formula & space group & case & theory & remark & result \\
\hline
splitting of Ti(NH)I₂* into TiI₂* + NH* on the mixed nitrogen/titanium-terminated TiN(100) surface & - & - & r2SCAN+rVV10//rev-vdW-DF2 & this method puts whole depositions too far uphill & ΔEr (each adsorbed species calculated separately) 2.07 eV \\
otherwise H-passivated Si(001)-2×1 surface with rebonded SB steps & - & reaction SiH3CH3(g) → SiH2CH3* + H* (dissociative adsorption) at the two atoms of the upper terrace's last dimer (bare Si and bare Si), 4.73 nm² surface cell & transition-state theory on HSE06-D3(BJ)//r2SCAN+rVV10 & r2SCAN+rVV10 missed its lab check on barriers & log10 of the surface reaction rate constant in s⁻¹, starting from the adsorbed state, at 800 °C 11.2; log10 of the surface reaction rate constant in s⁻¹, starting from the adsorbed state, at 1000 °C 11.3 \\
amorphous-phase Ga₂O₃ & - & Ga atom (bonded to 5 O; to 6 O without the defect; 2.90 Å from the defect) at interstitial H (charge -1; as a hydroxyl; nearest metals Ga at 2.6 Å, Ga at 2.6 Å, Ga at 2.8 Å, Ga at 2.8 Å and Ga at 2.9 Å) & r2SCAN & not checked against measurements; a learned potential made the glass; metals trap two of the electrons, and in HSE06 such forms are almost never as stable as charge +1; without the cell's charged background, about 0.2 eV higher per unit of positive charge; with the core hole its sign may differ & initial-state gallium 1s core-electron binding energy minus its mean value in the film without defects -0.38 eV; change in the atom's initial-state Ga 1s binding energy on introducing the defect 0.10 eV \\
a shorted capacitor of wurtzite Al0.67Sc0.33N (0001) between Si-ended CoSi2(111) electrodes & - & 8 cation planes thick, ordered alloy with zigzag chains of the rarer cation, fluorite-type CoSi2 strained to fit the film, abrupt single-domain model, planes counted from the interface that the polarization points away from & r2SCAN+rVV10 & not checked against measurements; an electrode reconstructed & polar cation–anion off-centring along the film normal in cation layer 1 0.49 Å; polar cation–anion off-centring along the film normal in cation layer 2 0.52 Å; polar cation–anion off-centring along the film normal in cation layer 3 0.51 Å; polar cation–anion off-centring along the film normal in cation layer 4 0.51 Å; polar cation–anion off-centring along the film normal in cation layer 5 0.51 Å; polar cation–anion off-centring along the film normal in cation layer 6 0.51 Å \\
exchange reaction AlF₃(g) + Si₂H₆(g) → AlHF₂(g) + SiH₃SiH₂F(g) & - & - & CCSD(T)//ωB97X-D3(BJ) & not checked against measurements; the saddle lies below the separated products & enthalpy of activation at 298 K (singlet pathway, from separated reactants) 40.3 kJ/mol \\
gas-phase cleavage of the parent ion SO₂Cl₂⁺ into the fragment ion SO₂Cl⁺ and atomic Cl & - & - & ωB97M-V//ωB97X-D3(BJ) & not checked against measurements & energy change on dissociation at 0 K 0.64 eV \\
single Al impurity atom in densified SiO₂ glass & - & EF − E_VBM = Eg/2 & DD-PBE0 on r2SCAN geometries & not checked against measurements; the glass is a bond-switching model & stable charge state q 1 e \\
isolated neutral Y–Nb diatomic system & - & lowest-lying electronic state obtained & scalar-relativistic r2SCAN & - & energy separation of the two lowest-lying electronic configurations found at an internuclear distance of 0.3 Å 0.83 eV; energy separation of the two lowest-lying electronic configurations found at an internuclear distance of 0.4 Å 0.36 eV; energy separation of the two lowest-lying electronic configurations found at an internuclear distance of 1 Å 0.41 eV; energy separation of the two lowest-lying electronic configurations found at an internuclear distance of 1.2 Å 0.14 eV; energy separation of the two lowest-lying electronic configurations found at an internuclear distance of 1.4 Å 0.49 eV; energy separation of the two lowest-lying electronic configurations found at an internuclear distance of 1.5 Å 0.58 eV \\
fcc Ir(100) capped with a thin melt-quenched SiO₂ layer & - & layer areal density 38 atoms/nm², average of 2 samples, 118 Å² in-plane cell & r2SCAN + Boltzmann transport & this method missed its lab check; a learned potential made the layer & drift-momentum loss fraction 1 − p on electron scattering (specular = 0) 0.730; slope of film resistivity versus inverse thickness per surface, thick-film limit 5.41 μΩ cm nm \\
amorphous mixed oxide of indium, gallium and zinc in the atomic proportions 1:4:1 & - & O atom (bonded to 1 In and 2 Ga; 3.22 Å from the defect) at interstitial H (charge -1; as H on metal; nearest metals Ga at 1.6 Å, Ga at 2.9 Å, Ga at 3.1 Å, In at 3.2 Å and In at 3.2 Å) & r2SCAN & such values missed their lab check; a learned potential made the glass; usually not the lowest form at this charge; includes a lasting rearrangement of the glass & C_Q (e²qQ/h) of ¹⁷O 5.58 MHz; electric field gradient asymmetry parameter 0.55 \\
the gas-phase reaction GaH2(SiH3) → GaH + SiH4 & - & - & r2SCAN-D4//PBE0-D3(BJ) & not checked against measurements & ΔH‡ (298 K), one step 141.8 kJ/mol \\
the aqueous conversion of [SiF3(OH)(H2O)2] (octahedral, singlet) to [SiF3(OH)(H2O)] (trigonal bipyramidal, singlet) & - & balanced by liquid water & ωB97M-V/SMD//B3LYP-D4 with 12 explicit outer waters and a learned potential's vibrations & not checked against measurements; unsure by about 10 kJ/mol & standard Gibbs free energy change at 25 °C 1.0 kJ/mol \\
a-InGaO (In:Ga = 1:1) & - & O atom (bonded to 3 Ga; 2.73 Å from the defect) at interstitial H (charge -1; as H on metal; nearest metals Ga at 1.7 Å, In at 2.0 Å, Ga at 2.7 Å, In at 3.3 Å and In at 3.3 Å) & LAK on r2SCAN geometries & such values missed their lab check; a learned potential made the glass; usually not the lowest form at this charge & C_Q (e²qQ/h) of ¹⁷O 5.31 MHz \\
gaseous Ru(OAc)3 & - & - & PBE0-D3(BJ) & - & central-atom-to-ligand Ru-O distance 2.062 Å; q_IAO of the central Ru 1.25 e; QTAIM atomic charge q(Ru) at the central atom 1.59 e \\
alpha-quartz SiO₂ & P3₂21 & Mg_Si-Hᵢ complex, μ_tot(q = +1) = 0 μB, μ_tot(q = 0) = 1 μB, q = 0 in a metastable atomic configuration & DD-r2SCAN & it has rearranged away from the named sites & mass-weighted atomic displacement between the relaxed +1 and 0 charge states 10.41 amu^½ Å; maximum atomic displacement between charge states +1 and 0 1.11 Å \\
water-induced Si–H scission in SiF₃-H under aqueous conditions & - & model with 3 extra explicit waters, reacting associatively in pure water & PBE0-D3(BJ)/SMD//B3LYP-D4 & this method missed its lab check; the change with temperature is unreliable & log10 of the per-bond transition state theory rate in s⁻¹ at 80 °C in pure H2O 3.5; log10 of the per-bond transition state theory rate in s⁻¹ at 160 °C in pure H2O 3.9 \\